First-principles data

trigonal MgZn5S5Te (P3m1), neutral Zn-on-Mg antisite defect, 48-atom cell by r2SCAN -> theoretical maximum bandgap in the neighbourhood of the Fermi energy 0.766 eV, theoretical gap between the highest occupied and lowest unoccupied levels 0.766 eV
monoclinic Mo2N3 (Cm) by HISS -> theoretical energy band gap 0.00 eV
Sn2Si6C2Ge5P (P1), close pair by r2SCAN -> closest separation of the P atom pair 3.597 Å
RhPt4Pd7 (P-3m1), Zn substituting for Pd (site 4 of 4), 3.57% Zn by r2SCAN -> DOS near EF (about ±0.4 eV) 1.521 states/eV per atom
trigonal Hf5Zr3C8 (P3m1) by MS-PBEl -> DOS near EF (about ±0.4 eV) 0.171 states/eV per atom
rhombohedral CaPdCuGa (R3m), (11-20) face, 4.3 Å film by HSE06 -> theoretical energy band gap 0.00 eV
cubic TiWMoAl (F-43m), (110) face, 6.6 Å film by HSE06 -> electron work function 4.58 eV
tetragonal MoFe2Pt3 (P4/mmm), (110) face, 3.8 Å film by HSE06 -> electron work function 4.87 eV